Computed values

When the transition state of the first step in aqueous-phase In-O cleavage of the In2O3 model compound InF2(H2O)-OIn(OH)2(H2O) by HF plus H3O⁺ (3 further explicit waters, etchant at 1 mol/L, its parts already together, a path on which the metal first binds the new group; at this point: In-F forms) is calculated with B3LYP-D4/C-PCM, the In–O_LG distance (LG: leaving group) is 2.099 Å, the absolute value of the imaginary frequency is 113 1/cm, the d(In–F) of the forming bond is 2.862 Å and the forming bond–leaving group bond angle is 86 °.

When a 5-atom Ag cluster on the bare GaAs(110) surface (lowest-energy structure found, unreacted with the surface) is calculated with DFT (PBEsol) (remark: the same calculation in r2SCAN+rVV10 missed its lab check; the flat form isn't level), the energy gain per atom on clustering of isolated adatoms (positive if clustering is favorable) is 0.48 eV, the energy cost of splitting off one atom as an isolated adatom is 0.33 eV, the energy per metal atom referenced to the bulk phase of the metal is 0.73 eV, the average energy per atom needed to remove all atoms of the cluster from the surface to vacuum as free atoms is 2.36 eV and the ΔE of fission into supported clusters of size 3 and 2 is 0.10 eV.